{"formula": "CH adsorbed on Al/Ir-terminated IrAl(110)", "case": "periodic surface cell of 1.02 square nanometres", "xc": "rev-vdW-DF2", "remark": "not checked against measurements", "mean formation energy per adsorbate (1.0 per nm², against CH4(g) and H2(g)) [eV]": 1.46, "mean formation energy per adsorbate (3.9 per nm², against CH4(g) and H2(g)) [eV]": 1.62, "mean formation energy per adsorbate (5.9 per nm², against CH4(g) and H2(g)) [eV]": 1.69, "mean formation energy per adsorbate (11.7 per nm², against CH4(g) and H2(g)) [eV]": 2.10}
{"formula": "the aqueous oxidation of the Si-Ge bond of SiH-Ge at a corner of a ten-atom cage cut from silicon and capped with H, as on a (111) face, with Si elsewhere (a cluster model of SiGe) by HO2⁻", "case": "3 further explicit waters, etchant at 1 mol/L, multistep oxidation", "xc": "LC-ωPBE-D3(BJ)/SMD//B3LYP-D4", "remark": "this method missed its lab check", "Gibbs energy of the reactant complex relative to the separated reactants (25 °C) [kJ/mol]": 18.2, "Gibbs energy of the first transition state relative to the separated reactants (Si-O forms, 25 °C) [kJ/mol]": 41.6, "Gibbs energy of the intermediate relative to the separated reactants (adduct, 25 °C) [kJ/mol]": 30.4, "Gibbs energy of the second transition state relative to the separated reactants (Ge-O forms, Si-Ge breaks and O-O breaks, 25 °C) [kJ/mol]": 97.9, "Gibbs energy of the product complex relative to the separated reactants (25 °C) [kJ/mol]": -373.9}
{"formula": "gas-phase reaction CH3N(CH3)CH2C(CH3)O → CH3N(CH2)CH3 + CH3CO", "xc": "a collision-limit estimate on PBE0-D3(BJ) with Lindemann falloff", "remark": "not checked against measurements", "log10 of an upper bound on the rate constant in s⁻¹ (300 °C, in 100 Pa of N2)": -7.0}
{"formula": "methylated a-SiO2 (SiOCH model) with 2.8 Si-CH3 and 1.4 OH per nm²", "case": "reaction O-H* + RuCp2 → O-Ru(C5H5)* + CpH (RuCp2 = bis(cyclopentadienyl)ruthenium) at a full inhibitor layer of acetic acid (bound by AcOH + OH* → C2H3O2* + H2O; 0.7 per nm²), cell footprint 1.45 nm², gas pressure set to 10 Pa", "xc": "transition-state theory on ωB97M-V//r2SCAN+rVV10", "remark": "not checked against measurements; one patch of a glass that a learned potential made; the slab may have a lower form; with estimated vibrations", "Arrhenius activation energy of the reaction from the adsorbed state (250 °C) [eV]": 2.75, "log10 of the rate constant of the reaction from the adsorbed state in s⁻¹ (250 °C)": -14.5, "log10 of the reverse rate constant in s⁻¹ (250 °C)": 6.0, "Arrhenius activation energy of desorption of the gaseous product (250 °C) [eV]": 1.15, "log10 of the rate constant of desorption of the gaseous product in s⁻¹ (250 °C)": 7.5, "log10 of the reaction probability per collision (250 °C)": -25.8}
{"formula": "Ru(0001) slab with an ordered (2×2) overlayer of O adatoms in threefold hcp positions (¼ monolayer)", "case": "C atom (bonded to H and 2 C; one of 3 alike) of intact adsorbed pyridine, surface coverage 0.99 nm⁻²", "xc": "r2SCAN ΔSCF on r2SCAN+rVV10 geometries", "remark": "its lab check passed, but had no case like this", "core-level C 1s binding energy (from the Fermi level, calibrated to one measured line) [eV]": 284.74}
{"formula": "an isolated pair of neutral N and Cl atoms", "case": "lowest electronic state found", "xc": "scalar-relativistic r2SCAN", "highest occupied orbital energy (0.35 Å apart) [eV]": -5.06, "highest occupied orbital energy (0.4 Å apart) [eV]": -4.93, "highest occupied orbital energy (0.45 Å apart) [eV]": -4.75, "highest occupied orbital energy (0.5 Å apart) [eV]": -4.56, "highest occupied orbital energy (0.6 Å apart) [eV]": -3.93, "highest occupied orbital energy (0.7 Å apart) [eV]": -5.11}
{"formula": "Si-terminated PtSi(011) slab (axes b < a < c) carrying adsorbed Pt(CH2CHCH2)", "xc": "rev-vdW-DF2", "net Bader charge on the adsorbate [e]": -1.05, "work function change on adsorption (one adsorbate per 1.58 nm²) [eV]": -0.41, "highest harmonic wavenumber of the adsorbate [cm-1]": 3099}
{"formula": "clean W(110) surface", "case": "reaction SiMe(NMe2)3 → SiMe(NMe2)2* + NMe2* (SiMe(NMe2)3 = tris(dimethylamino)(methyl)silane), 1.13 nm² periodic slab model", "xc": "r2SCAN+rVV10", "remark": "this method missed its lab check on barriers", "activation barrier (from the adsorbed state) [eV]": 0.05, "transition-state energy (relative to the separated reactants) [eV]": -1.93}
{"formula": "the gas-phase reaction TaCl5(py) → TaCl5 + pyridine", "case": "py: pyridine", "xc": "PBE0-D3(BJ)", "Ta-N distance to the leaving ligand in the reactant [Å]": 2.347, "total Wiberg-Mayer bond order to the leaving ligand": 0.36, "relaxed force constant of the bond that breaks [N/m]": 106, "Bader charge on the leaving ligand in the reactant [e]": 0.12, "electronic dissociation energy to unrelaxed fragments [kJ/mol]": 168}
{"formula": "diamond cubic Si", "sg": "Fd-3m", "case": "Ge on Si's site next to a vacancy of Si, charge -1, spin 3/2, about C3v symmetry, nucleus: Si with 4 Si at 2.36 to 2.37 Å, 2.36 Å from the atom with the most spin, mean of 6 alike", "xc": "r2SCAN on HSE06 geometries", "remark": "the ground state is unsure", "net spin on the atom (in its Voronoi cell) [electrons]": 0.038}
{"formula": "a-Si2N2O (NH2: 1.7 nm⁻², OH: 3.4 nm⁻², NH: 3.4 nm⁻²)", "case": "reaction N-H* + SnCl4 → N-SnCl3* + HCl, cell footprint 1.18 nm², gas pressure set to 10 Pa", "xc": "transition-state theory on ωB97M-V//r2SCAN+rVV10", "remark": "r2SCAN+rVV10 missed its lab check on sticking probabilities; a higher saddle may lie on the way; an upper limit; its edge-sharing tetrahedra may be unusually reactive; one patch of a glass that a learned potential made; the slab has a lower form", "Arrhenius activation energy of the reaction from the adsorbed state (250 °C) [eV]": 0.87, "log10 of the rate constant of the reaction from the adsorbed state in s⁻¹ (250 °C)": 4.7, "log10 of the reaction probability per collision (250 °C)": -2.2}
{"formula": "the gas-phase dissociation Si(nPr)F2⁻ → Si(nPr)F + F⁻", "xc": "ωB97M-V//ωB97X-D3(BJ)", "remark": "not checked against measurements", "dissociation energy at 0 K [eV]": 3.46}
{"formula": "Fe_Ti at the 180° domain wall parallel to (100) in the tetragonal phase of BaTiO3", "case": "under SrTiO3 epitaxial constraint on a and b, charge state -1, defect at (0.5, 0.5, 0.5) in paraelectric-cell coordinates, wall area per defect 65 Å²", "xc": "PBEsol on r2SCAN+rVV10 geometries", "remark": "not checked against measurements; uncorrected for its images' field, which can attract the wall", "binding energy to the wall (positive if they attract) [eV]": 0.007, "size of its energy difference between the two domains [eV]": 0.000}
{"formula": "monoclinic HfO2", "sg": "P21/c", "case": "S on the O site, 1 × 10²⁰ cm⁻³ of neutral defects on threefold O sites, S in a relaxed off-centre position", "xc": "PBEsol (partly with r2SCAN force constants) + T-matrix and Boltzmann transport", "remark": "the same calculation in r2SCAN missed its lab check; the host's anharmonic force constants fit less well than usual", "mean phonon-defect scattering rate from the mass change alone (1.5 THz) [ns⁻¹]": 0.011, "mean phonon-defect scattering rate from the mass change alone (2 THz) [ns⁻¹]": 0.036, "mean phonon-defect scattering rate from the mass change alone (3 THz) [ns⁻¹]": 0.33, "mean phonon-defect scattering rate from the mass change alone (4 THz) [ns⁻¹]": 3.3, "mean phonon-defect scattering rate from the mass change alone (6 THz) [ns⁻¹]": 16, "mean phonon-defect scattering rate from the mass change alone (8 THz) [ns⁻¹]": 29}
{"formula": "4H-SiC", "case": "S on the Si site, 4H polytype, -2 charge state, Si site with 4 C neighbors at 1.88–1.89 Å", "xc": "r2SCAN", "Bader charge of C (one atom 3.1 Å from the defect's centre) [e]": -2.75, "Bader charge of C (mean over 2 atoms 3.2 Å from the defect's centre) [e]": -2.74, "Bader charge of Si (one atom 3.2 Å from the defect's centre) [e]": 2.75, "Bader charge of Si (one atom 3.3 Å from the defect's centre) [e]": 2.74, "Bader charge of Si (mean over 2 atoms 3.5 Å from the defect's centre) [e]": 2.75, "Bader charge of Si (one atom 3.6 Å from the defect's centre) [e]": 2.74}
{"formula": "electron-impact ion-pair formation from gas-phase GaH(AsH3) producing GaH⁻ and AsH3⁺", "xc": "B2GP-PLYP-D3(BJ)//ωB97X-D3(BJ)", "remark": "not checked against measurements", "thermochemical threshold energy at 0 K [eV]": 9.81}